According to rev-vdW-DF2, an ordered monolayer of the sulfonic acid C8H18O3S (R-SO3H → RSO3* + H*, R = octyl, H* on a surface anion) on adsorbate-free rutile-type SnO₂(110) (remark: this kind of calculation missed its lab check; sensitive to the slab's thickness; at one density or more, not every molecule is bonded to the surface) has a packing density with the lowest energy per molecule (out of 2.33, 3.11 and 4.66) of 2.33 molecules/nm².
At the r2SCAN ΔSCF on r2SCAN+rVV10 geometries level, a C atom (bonded to 3 H and C; one of 2 alike) of intact adsorbed iPrOH on HfO₂ (amorphous, 6.7 surface F per nm²) (at a coverage of 0.84/nm²) (remark: not checked against measurements; one small patch, and a learned potential made the glass; the surface is metastable, as it has a lower form; a bond of the surface opens) shows a core-level C 1s binding-energy shift (relative to C bonded to 3 H and C in gaseous iPrOH, a mean over 2 such atoms) of 0.19 eV, an initial-state part of the C 1s shift (relative to C bonded to 3 H and C in gaseous iPrOH, a mean over 2 such atoms) of 1.03 eV and a final-state (screening) part of the C 1s shift (relative to C bonded to 3 H and C in gaseous iPrOH, a mean over 2 such atoms) of -0.84 eV.
At the harmonic transition-state theory on RPBE//rev-vdW-DF2 level, *BH₃ → *BH₂ + *H on Ir(111) predosed with boron to 21.3 atoms nm⁻² (cell cross-section 1.03 nm^2) (remark: the surface itself rearranges; the layer rearranges into a higher form than its reference, and a lower one may exist; the search may have missed a lower arrangement of the layer) shows a log10 of the forward rate constant in s⁻¹ (200 °C) of 11.0, a log10 of the forward rate constant in s⁻¹ (300 °C) of 11.4, a log10 of the forward rate constant in s⁻¹ (400 °C) of 11.8, a log10 of the backward rate constant in s⁻¹ (300 °C, per site at unit coverages) of 2.3 and a log10 of the reaction probability per collision from the gas (300 °C) of 0.0.
At the ωB97M-V/SMD//B3LYP-D4 level, aqueous-phase Ge–H bond breaking induced by OH⁻ in the Ge(GeH₃)(SiH₃)₂–H cluster representing SiGe (adduct-free direct pathway, 1 M etchant, 3 added explicit waters) (remark: this method missed its lab check; ωB97M-V's barriers for Ge and SiGe are far above those from measured etch rates) shows a Gibbs energy barrier at 25 °C (largest rise from the reactants or any minimum reached first) of 133.9 kJ/mol, a log10 of the Eyring rate per bond in s⁻¹ (25 °C, 1 mol/L of etchant) of -10.7 and a log10 of the second-order Eyring rate constant per bond in L mol⁻¹ s⁻¹ (25 °C, dilute limit) of -10.7.
At the HSE level, free-standing InSe monolayer with Al at the Se site shows a most stable charge with Fermi level in mid gap of 0.00 e, a highest stable charge of 1 e and a lowest stable charge of -1 e.
According to PBEsol ΔSCF on r2SCAN+rVV10 geometries, a C atom (bonded to 3 H and N; C-N 1.50 Å; one of 3 alike) of intact adsorbed Hf(NEtMe)4 on clean (0001) surface of β-Si₃N₄ (at a coverage of 0.67/nm²) (remark: its lab check passed, but had no case like this; the surface is metastable, as it has a lower form; partly dissociated, with a bond stretched by over 18%) has a core-level C 1s binding energy (from the vacuum level of the adsorbate-free surface, calibrated to one measured line) of 291.11 eV.
According to r2SCAN-D4/SMD//B3LYP-D4, the aqueous cleavage of the Ge-Ge bond of Ge(OH)2-Ge on an edge of a ten-atom cage cut from germanium and capped with H, as on a (100) face (a cluster model of germanium) by HF2⁻ (associative attack at 1 molar etchant, with 3 more water molecules included explicitly) (remark: this method missed its lab check) has a Gibbs energy of the reactant complex relative to the separated reactants (25 °C) of 10.4 kJ/mol, a Gibbs energy of the first transition state relative to the separated reactants (Ge-F forms and H transfer, 25 °C) of 40.3 kJ/mol, a Gibbs energy of the first intermediate relative to the separated reactants (adduct, 25 °C) of 32.4 kJ/mol, a Gibbs energy of the second transition state relative to the separated reactants (Ge-Ge breaks and H transfer, 25 °C) of 97.3 kJ/mol, a Gibbs energy of the second intermediate relative to the separated reactants (with the bond broken and a new group on the center, 25 °C) of 85.5 kJ/mol and a Gibbs energy of the third transition state relative to the separated reactants (2 H transfers, 25 °C) of 93.6 kJ/mol.
At the DD-PBE0 level, the fluorine-on-oxygen substitutional defect in Ga₂O₃ (amorphous) (per-site values, averaged) (remark: a learned potential made the glass; not checked against measurements) shows a Fermi level, counted upwards from the conduction band minimum, at which the ion takes two electrons and parts into a neutral O vacancy and a distant ion (charge +1) of -0.62 eV.
At the rev-vdW-DF2 level, the reaction Al(EtCp)* → Al* + (EtCp)* on Al/Ru-terminated RuAl(110) (remark: this method puts whole depositions too far uphill) shows a reaction energy (each species adsorbed separately) of -0.32 eV.
According to PBEsol + non-self-consistent spin-orbit coupling on rescaled r2SCAN geometries, a freestanding 3.1 nm (0001) film of Pd₂Al₃ [P-3m1, trigonal] (30 atomic planes, both surfaces ending in Al 1.02 Å above the adjacent Pd plane as cut) has a density of states at the Fermi level of 0.254 states/(eV atom).
At the r2SCAN on HSE06 geometries level, the Sc_Si–B_C complex in 4H-SiC [P6₃mc, hexagonal] (4H polytype, charge -1, spin 1/2, on the hexagonal site of C and the quasi-cubic site of Si, about Cs symmetry, nucleus: B with 3 Si at 1.90 to 1.91 Å and 1 Sc at 2.15 Å, part of the defect and with the most spin) (remark: in a test radical the isotropic part was over 25% off the all-electron value) shows an isotropic ¹¹B hyperfine coupling a of 73.9 MHz and an axial ¹¹B hyperfine coupling b (A∥ = a + 2b) of 37.4 MHz.
At the HSE06 ΔSCF on r2SCAN+rVV10 geometries level, an N atom (in C6H18N3Zr; bonded to 2 C and Zr; one of 3 alike) of the adsorbed product of the step N-H* + Zr(NMe2)4 → N-Zr(NMe2)3* + HNMe2 on (101) face of alpha-cristobalite (SiO₂) bearing 4.9 NH₂ groups per square nanometer (at a coverage of 0.61/nm²) (remark: its lab check passed, but had no case like this; one of several forms of this termination; the surface is metastable, as it has a lower form; the product may have lower forms) shows a core-level N 1s binding energy (from the vacuum level of the adsorbate-free surface, calibrated to one measured line) of 401.90 eV.
According to LC-ωPBE-D3(BJ)/SMD//B3LYP-D4, the aqueous cleavage of the In-P bond of In(OH)2(H2O)-PH2 (a cluster model of InP) by water (no further explicit waters, etchant at 1 mol/L, hydrolysis) (remark: this method missed its lab check; includes the metal's uptake of water; the metal may hold too few waters) has a Gibbs energy of the first transition state relative to the separated reactants (2 H transfers, 25 °C) of 94.0 kJ/mol, a Gibbs energy of the intermediate relative to the separated reactants (with the bond whole and no new group other than water on the metal, 25 °C) of 32.5 kJ/mol and a Gibbs energy of the second transition state relative to the separated reactants (In-P breaks, 25 °C) of 47.4 kJ/mol.
At the ωB97X-D3(BJ) level, the TS of the protolysis SiBr₂(OH)₂(g) + H₂O(g) → SiBr(OH)₃(g) + HBr(g) (singlet reaction channel) shows a Si-Br distance (breaking bond) of 2.77 Å, a Si-Br Mayer bond order (breaking bond) of 0.47, a H-O distance (breaking bond) of 1.05 Å, a H-O Mayer bond order (breaking bond) of 0.70, a Si-O distance (forming bond) of 1.79 Å and a Si-O Mayer bond order (forming bond) of 0.82.
According to HSE, Ag migration by the interstitial mechanism in CaF2 [Fm-3m] (path: the lowest for long-range travel, charge +1) (remark: depends on the cell's size; an unconfirmed saddle; not checked against measurements) has a lowest principal value of the saddle's elastic dipole less the ground state's orientation average (positive if it expands the crystal) of -1.2 eV, a middle principal value of the saddle's elastic dipole less the ground state's orientation average (positive if it expands the crystal) of 8.2 eV and a highest principal value of the saddle's elastic dipole less the ground state's orientation average (positive if it expands the crystal) of 12.7 eV.
According to RPBE on r2SCAN geometries, Cd diffusion via vacancies in TiC [Fm-3m, cubic] (C-substitutional, in a pair with V_C, rich limits at Δμi = 0 or zero vacancy formation energy, whichever is reached first, without other compounds) (remark: the same calculation in r2SCAN missed its lab check; diffusion in real samples may be far faster) has an activation energy of diffusion with equilibrium vacancies (Ti-rich) of 2.79 eV and an activation energy of diffusion with equilibrium vacancies (C-rich) of 3.29 eV.
At the r2SCAN+rVV10 level, a surface Pt atom (bonded to 9 Pt, and to O of the adsorbate; 0.1 Å above the adsorbate-free surface's top heavy atom) beside intact adsorbed HCOOH on bare Pt(111) surface (at a coverage of 0.94/nm²) shows a shortest bond length Pt-Pt of 2.80 Å, a longest bond length Pt-Pt of 2.84 Å and a bond length Pt-O (to the adsorbate) of 2.18 Å.
At the r2SCAN+rVV10 level, the band of the B-F stretch of F bonded to B and Mo (one mode per cell) at the reacting site before the step F* + BF2* → BF3 (earlier: BF3 dissociates at its bond to F) on pristine Mo(110) (supercell cross-section 1.1 nm²) shows a mean length of the stretching bonds of 1.390 Å and a Cartesian force constant between the bond's two atoms (along the bond) of 20.2 eV/Å².
At the DD-r2SCAN level, the v_In–Ga_In complex in bixbyite In₂O₃ (ground-state structure at each charge state q) (remark: not checked against measurements) shows a relaxation volume (charge -3, Fermi level at the valence band top) of 1.0 Å³, a relaxation volume (charge -3, Fermi level at the conduction band bottom) of -16.1 Å³, a slope of the formation energy with tensile biaxial strain in the (001) plane (charge -3, Fermi level at the valence band top, minimum over orientations) of -29 meV/%, a slope of the formation energy with tensile biaxial strain in the (001) plane (charge -3, Fermi level at the valence band top, maximum over orientations) of -2 meV/%, a slope of the formation energy with tensile strain under uniaxial stress along [110] (charge -3, Fermi level at the valence band top, minimum over orientations) of -52 meV/% and a slope of the formation energy with tensile strain under uniaxial stress along [110] (charge -3, Fermi level at the valence band top, maximum over orientations) of 32 meV/%.
At the TASK on r2SCAN geometries level, Te-substituted AlP (F-43m, 3.12% Te occupancy on the P site, 7.6×10²⁰ cm⁻³) (neutral dopants on a regular lattice, r2SCAN cell of the dopant-free crystal, SOC off) (remark: the same calculation in HSE06 missed its lab check) shows an optical effective mass (undoped host with as many electrons in rigid bands) of 0.405 m_e and a unscreened plasma energy (undoped host with as many electrons in rigid bands) of 1.61 eV.
At the RPBE on r2SCAN geometries level, La diffusion via vacancies in Mo₃Si [Pm-3n, cubic] (on the Mo sublattice, in a pair with one Mo vacancy) (remark: the same calculation in r2SCAN missed its lab check) shows an activation energy of diffusion at a fixed vacancy concentration of 1.67 eV.
According to HSE06 on r2SCAN geometries, an O atom (bonded to 1 In and 2 Ga at 1.83 to 2.18 Å) in non-crystalline In-Ga oxide of metal composition In:Ga = 1:5 (defect-free, melt-quenched sample 3) (remark: such values missed their lab check; a learned potential made the glass) has a quadrupole coupling C_Q of ¹⁷O of 6.13 MHz.
According to r²SCAN, the P_In–Cd_In complex in ZB InP (defect charge of -1) has a Bader charge of P (one atom 4.8 Å from the defect's centre) of -0.82 e, a Bader charge of P (one atom 5.0 Å from the defect's centre) of -0.81 e, a Bader charge of In (one atom 5.2 Å from the defect's centre) of 0.80 e and a Bader charge of P (one atom 5.3 Å from the defect's centre) of -0.82 e.
At the DD-PBE0 on HSE06 geometries level, the point defect Ru_Ti in antiferrodistortive SrTiO₃ (charge 0, spin 1, about C1 symmetry, nucleus: O with 1 Ti at 1.89 Å, 1 Ru at 2.00 Å and 3 Sr at 2.68 to 2.78 Å, 2.0 Å from the atom with the most spin) (remark: some of the distortion may be the host's own) shows an isotropic ¹⁷O hyperfine coupling a of 0.26 MHz, an axial ¹⁷O hyperfine coupling b (A∥ = a + 2b) of -2.85 MHz, a quadrupole coupling eQVzz/h of ¹⁷O of -3.71 MHz and a net spin on the atom (in its Voronoi cell) of 0.033 electrons.